Simulation summary

formula & space group & system & theory & remark & result \\
\hline
CoCl2 bulk & R-3m & etch reaction CoCl2(s) + 2 H2O(g) → Co(OH)2(g) + 2 HCl(g) & HSE06-D3(BJ)//r²SCAN+rVV10 & only r2SCAN+rVV10 has a lab check's verdict & overall reaction energy per atom removed 4.15 eV \\
the second transition state in the aqueous oxidation of the Si-H bond of Si(OH)3-H by H2SO5 & - & 3 further explicit waters, etchant at 1 mol/L, its parts already together, multistep oxidation; at this point: H-O forms, Si-H breaks, O-O breaks and 2 H transfers & ωB97M-V/SMD//B3LYP-D4 & - & Si-H Wiberg bond order (bond to the leaving group) 0.56; intrinsic atomic orbital charge on the central Si 1.72 e; intrinsic atomic orbital charge on the leaving H -0.16 e \\
α-cristobalite SiO2(101) slab with 4.9 single Si–OH groups per square nanometer of surface & - & reaction O-Ti(OtBu)3* + H2O → O-Ti(OH)(OtBu)2* + tBuOH (co-reactant's ligand exchange; following O-H* + Ti(OtBu)4 → O-Ti(OtBu)3* + tBuOH; the grafted Ti is bonded to one O of the surface), 1.63 nm² cell & r²SCAN+rVV10 & this method missed its lab check on barriers; a higher saddle may lie on the way & activation barrier (from the adsorbed state) 0.51 eV; transition-state energy (relative to the separated reactants) -0.26 eV; reverse barrier (from the adsorbed products) 0.18 eV; overall barrier (largest rise from any state to a later one, desorption included) 1.02 eV \\
4H-silicon carbide & - & vanadium dopant on a Si site neighboring interstitial H, in its lowest form at each charge & r2SCAN & not checked against measurements & relaxation volume (charge +1, Fermi level at the valence band top) 7.4 Å³; relaxation volume (charge +1, Fermi level at the conduction band bottom) 7.7 Å³; slope of the formation energy with tensile biaxial strain in the (001) plane (charge +1, Fermi level at the valence band top) -264 meV/%; slope of the formation energy with tensile strain under uniaxial stress along [100] (charge +1, Fermi level at the valence band top, minimum over orientations) -110 meV/%; slope of the formation energy with tensile strain under uniaxial stress along [100] (charge +1, Fermi level at the valence band top, maximum over orientations) -103 meV/% \\
amorphous InGaZnO4 (cooled at 3 K/ps) & - & In atom (bonded to 6 O; 3.88 Å from the defect) at an O vacancy holding two H (charge 0; as two H on metals; the missing O was bonded to 2 In and 2 Zn; nearest metals In at 2.0 Å, Zn at 2.0 Å, Zn at 2.2 Å, In at 2.7 Å and Ga at 3.3 Å) & HSE06 on r²SCAN geometries & such values missed their lab check, which had only other elements; a learned potential made the glass; the sign means little, as η is near 1 & quadrupole coupling C_Q of ¹¹⁵In 130 MHz \\
the gas-phase ion-pair formation e⁻ + AsCl2(hmds) → AsCl2⁻ + hmds⁺ (rearranged) + e⁻ & - & hmds: bis(trimethylsilyl)amido & r²SCAN-D4//ωB97X-D3(BJ) & not checked against measurements; a ground state's spin is unsure & thermochemical threshold energy at 0 K 7.11 eV \\
gas-phase dissociation Y(NH2)(OEt)2 → Y(OEt)2 + NH2 & - & - & CCSD(T)//ωB97X-D3(BJ) & not checked against measurements & bond dissociation energy at 0 K 4.04 eV \\
ordered In0.25Al0.75As & #215 & Si dopant on an Al site, an ordered alloy & DD-RSH-CAM & this method missed its lab check & highest stable charge 1 e; lowest stable charge -1 e \\
Si(111) surface with each topmost Si atom capped by one OH & - & C atom (in CH3; bonded to 3 H, and to Si of the surface) of reacted InMe3 (split into C2H7InO (with OH from the slab, with no bond to the surface) and CH3 (on Si)), coverage 0.87 per nm² & r²SCAN+rVV10 & an idealized termination; other products may be lower & shortest bond length C-H 1.09 Å; longest bond length C-H 1.10 Å; bond length C-Si (to the surface) 1.90 Å; height above the adsorbate-free surface's top heavy atom 0.3 Å \\
the reaction Ru(acac)2(CO)2* → Ru(acac)2(CO)* + CO* on Ru(0001) precovered with 3.8 NH per nm² & - & 1.59 nm² cell, acac: acetylacetonate & harmonic transition-state theory on r²SCAN+rVV10//rev-vdW-DF2 & the same calculation in rev-vdW-DF2 missed its lab check on clean surfaces' barriers; may be too fast, as any rise to the separated fragments isn't counted & log10 of the forward rate constant in s⁻¹ (200 °C) 11.7; log10 of the forward rate constant in s⁻¹ (300 °C) 11.9; log10 of the forward rate constant in s⁻¹ (400 °C) 12.1 \\
a 3-atom Zn cluster on a free monolayer of MoS2, with one top S in 16 missing & - & lowest form found, unreacted with the surface & PBEsol & the same calculation in r2SCAN+rVV10 missed its lab check & energy per atom relative to the bulk metal 0.68 eV; binding energy per atom against free atoms (positive if bound) 0.91 eV \\
Pt(111) surface, no adsorbates or surface termination groups & - & reaction BCl3 → BCl2* + Cl* (dissociative adsorption), 1.07 nm² cell & transition-state theory on rev-vdW-DF2//r²SCAN+rVV10 & r2SCAN+rVV10 missed its lab check on barriers; its electronic state is in doubt & log10 of the rate constant of crossing the barrier in s⁻¹ (from the adsorbed state, 100 °C) 11.5; log10 of the rate constant of crossing the barrier in s⁻¹ (from the adsorbed state, 200 °C) 11.8; log10 of the rate constant of crossing the barrier in s⁻¹ (from the adsorbed state, 300 °C) 12.1; log10 of the rate constant of crossing the barrier in s⁻¹ (from the adsorbed state, 400 °C) 12.2 \\
the reaction Co(CO)3* → Co(CO)2* + CO* on Si-terminated CoSi2(111) precovered with 2.7 Co per nm² & - & 1.12 nm² cell & optB88-vdW//rev-vdW-DF2 & this method puts whole depositions too far uphill; the program warned about an electronic state & reaction energy (each species adsorbed separately) -0.21 eV \\
bond scission in adsorbed CHCCCH to give 2 CHC* on Rh(100) & - & - & r²SCAN+rVV10//rev-vdW-DF2 & the same calculation in rev-vdW-DF2 missed its lab check & activation barrier from the adsorbed reactant 1.29 eV; energy of the transition state relative to the gas-phase reactant -4.28 eV \\
alpha-gallium(III) nitride & - & As dopant on a N site neighboring an As dopant on a N site, charge +1, spin 1/2, about Cs symmetry, nucleus: Ga with 2 N at 1.87 Å and 2 As at 2.29 Å, 2.29 Å from the atom with the most spin & DD-PBE0 on HSE06 geometries & - & quadrupole coupling eQVzz/h of ⁶⁹Ga -40.4 MHz; net spin on the atom (in its Voronoi cell) 0.060 electrons \\
hafnium orthosilicate & #141 & Al dopant on a Si site neighboring a B dopant on a Si site, charge -1, spin 1/2, about Cs symmetry, nucleus: Hf with 8 O at 2.08 to 2.36 Å, 2.36 Å from the atom with the most spin & HSE06 & - & net spin on the atom (in its Voronoi cell) -0.009 electrons; net p spin on the atom (in its PAW sphere) -0.001 electrons; net d spin on the atom (in its PAW sphere) -0.008 electrons \\
amorphous In-Ga-O with In:Ga = 2:1 & - & In atom (with a share of the trapped electrons; neighbours O at 2.14, 2.19, 2.23, 2.27 and 2.44 Å; nearest metal Ga at 3.14 Å; 2.06 Å from the defect) at an O vacancy (charge 0; the missing O was bonded to 2 In and 2 Ga; nearest metals Ga at 1.6 Å, In at 2.1 Å, Ga at 2.2 Å, In at 2.4 Å and Ga at 3.4 Å) & r²SCAN ΔSCF & not checked against measurements; a learned potential made the glass; the structure isn't a minimum in HSE06 & core-level In 3d binding-energy shift (relative to its element's mean in the defect-free film) -0.05 eV \\
amorphous Ga-Zn-O with Ga:Zn = 5:1 & - & O atom (bonded to 3 Ga at 1.89 to 1.97 Å), defect-free, quenched sample 5 & LAK on r²SCAN geometries & such values missed their lab check; a learned potential made the glass & quadrupole coupling C_Q of ¹⁷O 5.21 MHz \\
beta-gallium(III) oxide & #12 & Sn dopant on a Ga site neighboring a Zn dopant on a Ga site, in its lowest form at each charge & DD-r²SCAN & the pair may not be bound; not checked against measurements & relaxation volume (charge +2, Fermi level at the valence band top) 12.0 Å³; relaxation volume (charge +2, Fermi level at the conduction band bottom) 26.3 Å³ \\
SiH3SiHSiH3 on CoSi(100), Co/Si-terminated, precovered with EtCp at 1.9 nm⁻² & - & 1.56 nm² cell & r²SCAN+rVV10//rev-vdW-DF2 & the same calculation in rev-vdW-DF2 missed its lab check on clean surfaces; the slab's lower magnetic state isn't used; the clean surface's cell may differ in width & change in adsorption energy from the clean surface (positive if weaker) 0.63 eV \\
an extra Fe atom in amorphous Al2O3 & - & charge 0, mean over cells' lowest sites & r2SCAN & this method missed its lab check; a learned potential made the glass & distance from Fe to its nearest atom 1.97 Å \\
amorphous In-Ga-Zn oxide (In:Ga:Zn = 10:1:1) & - & O atom (of a hydroxyl; neighbours In at 2.25 Å (which has 6 O), In at 2.27 Å (6 O), In at 2.28 Å (6 O); H at 0.983 Å; 0.98 Å from the defect) at interstitial H (charge +1; as a hydroxyl; nearest metals In at 2.8 Å, In at 2.9 Å, In at 2.9 Å, In at 3.0 Å and In at 3.0 Å) & r2SCAN & not checked against measurements; a learned potential made the glass; includes a lasting rearrangement of the glass; without the cell's charged background, about 0.2 eV higher per unit of positive charge; with the core hole its sign may differ & initial-state O 1s binding-energy shift (relative to its element's mean in the defect-free film) 0.51 eV; initial-state O 1s binding-energy shift (relative to the same atom without the defect) 0.70 eV \\
complexation reaction [MoO2(C6H5O2)2] + C6H6O2 ⇌ [MoO(C6H4O2)(C6H5O2)2] + H2O in aqueous medium & - & ligand, in any protonation state: catecholate & LC-ωPBE-D3(BJ)/SMD//B3LYP-D4 with no outer waters & not checked against measurements, and ωB97M-V/SMD's mean absolute error on binding constants is 9.3 log units & log10 of the equilibrium constant at 25 °C -3.7 \\
ordered Ga0.25Al0.75P & #215 & Ru dopant on a Ga site, an ordered alloy & r2SCAN & - & Bader charge of the Ru atom (defect charge +1) 0.25 e; Bader charge of the Ru atom (defect charge 0) 0.23 e; Bader charge of the Ru atom (defect charge -1) 0.19 e; Bader charge of the Ru atom (defect charge -2) 0.12 e \\
clean (110) facet of RuO2 & - & ordered monolayer of the sulfonic acid C4H10O3S (R-SO3H → RSO3* + H*, R = butyl, H* on a surface anion), 5.1 molecules per nm², 2 per cell & rev-vdW-DF2 & not checked against measurements; r2SCAN+rVV10's magnetism here may be an artefact & work function of the uncoated surface 5.68 eV \\
prereaction complex for gas-phase formation of PtBrF5 and HF from PtF6 and HBr by protonolysis & - & triplet & ωB97M-V//ωB97X-D3(BJ) & not checked against measurements; strong spin-orbit coupling is left out & enthalpy at 298 K relative to the separated reactants -60.8 kJ/mol \\
aluminum nitride & #216 & cleavage along the (111) plane, with a stepped cut in a cell of 6.18 × 6.18 Å at 60° & PBEsol on rescaled r²SCAN geometries & not checked against measurements; may depend on the slab's thickness & relaxed work of separation (both faces together, for the lowest structure found in r2SCAN) 5.76 J/m² \\
Mg+Mo co-substituted HfO2 with the tetragonal P42/nmc structure (cation-site fractions: 3.12% Mg, 3.12% Mo) & - & stress-free, one quasi-random Hf30MgMoO64 cell & r²SCAN+rVV10 & this method missed its lab check; the cell is held, and may deform if free & mean static permittivity (at fixed strain) 54.8; lowest principal static permittivity (at fixed strain) 18.5; middle principal static permittivity (at fixed strain) 60.0; highest principal static permittivity (at fixed strain) 85.7 \\
amorphous In-Zn-O with In:Zn = 1:2 & - & O atom (bonded to 3 In and 1 Zn; 4.00 Å from the defect) at an O vacancy holding two H (charge +2; as one H on metal and a hydroxyl; the missing O was bonded to 1 In and 3 Zn; nearest metals Zn at 1.9 Å, Zn at 2.0 Å, In at 2.2 Å, Zn at 2.2 Å and Zn at 2.8 Å) & r2SCAN & not checked against measurements; a learned potential made the glass; without the cell's charged background, about 0.2 eV higher per unit of positive charge; with the core hole its sign may differ & initial-state O 1s binding-energy shift (relative to its element's mean in the defect-free film) -0.18 eV; initial-state O 1s binding-energy shift (relative to the same atom without the defect) 0.06 eV \\
the reaction Al(Me-amd)Cl2* → AlCl2* + Me-amd* on Al-terminated Ni2Al3(10-11) & - & Me-amd: N,N'-dimethylacetamidinate & RPBE//rev-vdW-DF2 & the barrier may be far too high, as the path may not begin at the reactant's lowest pose & activation barrier from the adsorbed reactant 0.09 eV; energy of the transition state relative to the gas-phase reactant -0.68 eV \\
formation of SiClI* and I* from adsorbed SiClI2 on (010)-oriented ScSi with Sc/Si surface termination (Miller indices for c < a < b) & - & - & harmonic transition-state theory on r²SCAN+rVV10//rev-vdW-DF2 & the same calculation in rev-vdW-DF2 missed its lab check on barriers; further bonds break past the saddle & log10 of the forward rate constant in s⁻¹ (200 °C) 11.9; log10 of the forward rate constant in s⁻¹ (300 °C) 12.0; log10 of the forward rate constant in s⁻¹ (400 °C) 12.1; log10 of the backward rate constant in s⁻¹ (300 °C, per site at unit coverages) 1.8 \\
a shorted capacitor of polar (Pca21) Hf0.5Zr0.5O2 (001) between O-ended IrO2(100) electrodes & - & 8 cation planes thick, ordered alloy, rutile IrO2 strained to fit the film, abrupt single-domain model, polarization counted from cubic fluorite, with 1/2 O removed and 1/2 F added for each outermost cation at its top interface, polarized toward the top interface & TASK on r²SCAN+rVV10 geometries & not checked against measurements; an electrode reconstructed; the film became distorted at an interface & out-of-plane electric field in the film (negative if it opposes the polarization) -10.8 MV/cm \\